LAK with a full core hole on r2SCAN geometries predicts that an O atom (neighbours Ga at 1.83 Å (which has 4 O), Ga at 1.87 Å (3 O), Zn at 1.90 Å (4 O); 3.48 Å from the defect) at an O vacancy (charge 0; the missing O was bonded to 3 In and 1 Ga; nearest metals In at 1.5 Å, Ga at 1.8 Å, In at 2.6 Å, In at 2.7 Å and Ga at 3.2 Å) in low-density amorphous InGaZnO$_{4}$ (5.53 g/cm³) (remark: such values missed their lab check; a learned potential made the glass; includes a lasting rearrangement of the glass) has an O K-edge XANES onset shift (same atom, with defect minus without) of 0.02 eV and an O K-edge XAS centroid shift vs. the same atom in the defect-free structure of 0.16 eV.
RPBE//r2SCAN+rVV10 predicts that the reaction Ga* + 3 F* + 2 NMe3(g) → Ga vacancy + GaF3(NMe3)2(g) at a top Ga atom (originally bonded to 3 F and 2 O) on F-terminated β-Ga$_{2}$O$_{3}$(010) (11.6 F/nm²) (1.37 nm² cell) (remark: not checked against measurements; the surface is metastable, as it has a lower form) has an overall reaction energy per removed atom of 0.44 eV.
HSE06 + Boltzmann transport with a constant mean free path gives the Sr-Sn compound SrSn$_{4}$ (space group Cmcm, no. 63) (r2SCAN structure, axes a < c < b) (remark: the same calculation in r2SCAN missed its lab check) a low-field ordinary Hall constant at 295 K for a field applied along the a direction (positive if hole-like) of 0.357 ×10⁻¹⁰ m³/C, an ordinary R$_{H}$ (B ∥ b, B → 0, 295 K) of 2.02 ×10⁻¹⁰ m³/C, an ordinary part of the weak-field Hall coefficient at 295 K for H//c (R$_{H}$ < 0 if electron-like) of -0.590 ×10⁻¹⁰ m³/C and an ordinary Hall effect (OHE) coefficient averaged over orientations at 295 K (weak field, negative for electrons) of 0.597 ×10⁻¹⁰ m³/C.
PW6B95-D3(BJ)//ωB97X-D3(BJ) gives the gas-phase abstraction Ir(EtCp)(chd) + H → Ir(cyclo[C(CHCH3)CHCHCHCH])(chd) + H2 (chd: 1,3-cyclohexadiene) (remark: the same calculation in ωB97M-V missed its lab check on transition metals' reaction enthalpies) a ΔH$_{rxn}$ at 298 K of -63.7 kJ mol⁻¹.